First-principles data

Q: What does SCAN give for NaKRbSb in P-6m2, hexagonal?
A: The ΔE (vs. P-3m1 phase) is 3.79 meV/atom.

Task: estimate the HISS result for NiO2 in Fm-3m, cubic (remark: doubtful: it includes the strain energy of another functional's geometry).
Answer: ΔE (vs. P-3m1 phase) 1203 meV/atom

Q: What does SCAN+rVV10 give for ZnAs2 in I4122, tetragonal?
A: The ΔE (vs. P-3m1 phase) is -214.9 meV/atom.

Q: What does rSCAN give for Mg2Cu in P4/mmm (remark: doubtful: it includes the strain energy of another functional's geometry)?
A: The ΔE (vs. P-3m1 phase) is -84.71 meV/atom.

Task: estimate the DFT (LDA) result for Sn3Se2Te in Cmc21, orthorhombic (remark: doubtful: it includes the strain energy of another functional's geometry).
Answer: ΔE (vs. P-3m1 phase) 151.9 meV/atom

Task: estimate the HISS result for MoCoGaC in P63mc.
Answer: ΔE (vs. P-3m1 phase) -8.92 meV/atom

Task: estimate the MS-B86bl result for wurtzite MgTe (remark: doubtful: it includes the strain energy of another functional's geometry).
Answer: ΔE (vs. P-3m1 phase) -62.01 meV/atom

Q: What does DFT (LDA) give for In2Cu3 in Cmce, orthorhombic (remark: doubtful: it includes the strain energy of another functional's geometry)?
A: The ΔE (vs. P-3m1 phase) is 8.75 meV/atom.

Task: estimate the DFT-r2SCAN result for V2TiSrO8 in P-3m1, trigonal (initially P-3).
Answer: ΔE (vs. P-3m1 phase) 0.00 meV/atom

Task: estimate the AM05 result for CuTiB in Cmcm, orthorhombic (remark: doubtful: it includes the strain energy of another functional's geometry).
Answer: ΔE (vs. P-3m1 phase) -206.5 meV/atom

Task: estimate the DFT-HSE06 result for Sr3As2 in Fdd2, orthorhombic (remark: doubtful: it includes the strain energy of another functional's geometry).
Answer: ΔE (vs. P-3m1 phase) 67.26 meV/atom

Task: estimate the WC result for Sn2Ir2Mg in Pmmn, orthorhombic (remark: doubtful: it includes the strain energy of another functional's geometry).
Answer: ΔE (vs. P-3m1 phase) -20.05 meV/atom

Task: estimate the DFT-r2SCAN result for Nb2CSe2 in R-3m, rhombohedral (initially C2/m) (remark: doubtful: it includes the strain energy of another functional's geometry).
Answer: ΔE (vs. P-3m1 phase) 1.87 meV/atom

Q: What does LDA (VWN) give for Sc2CI2 in R-3m, rhombohedral (initially C2/m) (remark: doubtful: it includes the strain energy of another functional's geometry)?
A: The ΔE (vs. P-3m1 phase) is 0.60 meV/atom.